Computed values

Calculations on SrNa2GeS4 (#161) with MS2 yield a ΔHf of -1.3 eV atom⁻¹. Calculations on SnBa2CsS4Cl (#14) with r2SCAN+D4 yield a ΔHf of -1.8 eV atom⁻¹. With BLYP, we obtain for shcherbinaite (vanadium pentoxide) (remark: it relaxed far from the starting structure) a ΔHf of -2.4 eV atom⁻¹. In the lab, it shows a formation enthalpy of -370.6 kcal/mol (298.15 K). With revPBE, we obtain for delta-yttrium sulfide a ΔHf of -2.0 eV atom⁻¹. Measurements on it find a formation enthalpy of -1180 kJ/mol (298 K). With PBE+D3, we obtain for PbCsI2Br (#62) a ΔHf of -1.1 eV atom⁻¹. Calculations on alpha-alumina (#167) with HSE06+D3 yield a ΔHf of -3.2 eV atom⁻¹. Experimentally, Al2O3 (R-3c) has a formation enthalpy of -1675.7 kJ/mol (rhombohedral, 298 K). Calculations on Magnéli phase tetratitanium heptoxide with BEEF-vdW yield a ΔHf of -3.0 eV atom⁻¹. Measurements on Ti4O7 (P-1) find a formation enthalpy of -3404.5 kJ/mol (single crystal, 298.15 K, 3rd law equilibria). Calculations on cubic cesium hexabromostannate with vdW-DF-cx yield a ΔHf of -1.3 eV atom⁻¹.